compound	space group	experimental value	theory	shear modulus [GPa]	Young's modulus [GPa]
YSc3O6	No. 11	-	r²SCAN	91	235
Zr4NiSi4	No. 12	-	r²SCAN	97	242
CsCuTe4	No. 19	-	r2SCAN+rVV10	12	30
CdGaAsS	No. 160	-	r²SCAN	31	80
AgGaS2	No. 156	AgGaS2 (I-42d): shear modulus 19 GPa, Young's modulus 52 GPa	r²SCAN	21	59
FeRe2N3	No. 123	-	r²SCAN	192	482
Sc2FeCo	No. 139	-	r²SCAN	44	111
TiMnH	No. 51	-	r²SCAN	59	147